[HSE] ordered Cd₀.₂₅Hg₀.₂₅Zn₀.₅Se (P3m1, no. 156), [112̄0]–[11̄00] shear strain: +4.5%: wavenumber of the lowest-lying optical phonon at the Brillouin zone centre (negative if imaginary) = 24.39 1/cm
[GGA-PBEsol] ordered Mg₀.₅Cd₀.₂₅Zn₀.₂₅Se (Cm, no. 8), (001) biaxial strain, ε = -1.6%: wavenumber of the lowest-lying optical phonon at the Brillouin zone centre (negative if imaginary) = 39.89 1/cm, average electronic part of the relative permittivity = 5.942, isotropically averaged refractive index n(λ → ∞) = 2.438
[GAM] magnesium scandium selenide (I4̄2m, no. 121), with the lattice vectors of MgAl₂Se₄: wavenumber of the lowest-lying optical phonon at the Brillouin zone centre (negative if imaginary) = 61.89 1/cm, average electronic part of the relative permittivity = 5.785, isotropically averaged refractive index n(λ → ∞) = 2.405, Δn (n_e − n_o) = -0.065
[PET-OMat-S (machine-learned potential)] YKSSe (R3m, no. 160): wavenumber of the lowest-lying optical phonon at the Brillouin zone centre (negative if imaginary) = 95.73 1/cm, isotropic average of the lattice thermal conductivity tensor at 300 K = 3.453 W/mK, in-plane (⊥ c) lattice thermal conductivity at 300 K = 4.329 W/mK, lattice thermal conductivity parallel to c (300 K) = 1.701 W/mK, lattice thermal conductivity (κ_xx + κ_yy + κ_zz)/3 at 300 K with one isotope per element = 3.498 W/mK
[HISS] CaMnF6 (R-3), +1.5% biaxial strain in the (0001) plane: wavenumber of the lowest-lying optical phonon at the Brillouin zone centre (negative if imaginary) = 34.18 1/cm
[PET-OMAD-S (machine-learned potential)] AuInSb₂ (Pmm2, no. 25), with the lattice vectors of InGaSb₂ (remark: doubtful: the cells may differ in a second way, such as a distortion that only some of them made, so their differences needn't come from the stated change): wavenumber of the lowest-lying optical phonon at the Brillouin zone centre (negative if imaginary) = 37.56 1/cm
[r²SCAN] Cs2SnCl2I2 (I4/mmm), -0.8% biaxial strain in the (100) plane: wavenumber of the lowest-lying optical phonon at the Brillouin zone centre (negative if imaginary) = -69.11 1/cm
[BEEF-vdW] ordered Zn₀.₂₅Hg₀.₇₅S (Amm2, no. 38), with the lattice vectors of ZnHg₃Se₄: wavenumber of the lowest-lying optical phonon at the Brillouin zone centre (negative if imaginary) = -26.22 1/cm
[r²SCAN] GaIn₂Cd₃P₃Se₃ (Cm, no. 8), (010) plane strained biaxially by +1.6%, remaining dimensions unchanged: wavenumber of the lowest-lying optical phonon at the Brillouin zone centre (negative if imaginary) = 48.17 1/cm
[GGA-PBEsol] ordered In₀.₂₅Al₀.₇₅N (P3m1, no. 156), +3% strain applied along the [0001] axis: wavenumber of the lowest-lying optical phonon at the Brillouin zone centre (negative if imaginary) = 94.14 1/cm, isotropic average of the lattice thermal conductivity tensor at 300 K = 86.55 W/mK, in-plane (⊥ c) lattice thermal conductivity at 300 K = 109.4 W/mK, lattice thermal conductivity parallel to c (300 K) = 40.85 W/mK, lattice thermal conductivity (κ_xx + κ_yy + κ_zz)/3 at 300 K with one isotope per element = 86.98 W/mK
[PET-MAD-S 1.6 (machine-learned potential)] AgAu₂Y₃ (P4/mmm, no. 123): wavenumber of the lowest-lying optical phonon at the Brillouin zone centre (negative if imaginary) = 45.51 1/cm
[rigid-ion Morse (force field)] dicalcium germanate (Fddd, no. 70): wavenumber of the lowest-lying optical phonon at the Brillouin zone centre (negative if imaginary) = 86.06 1/cm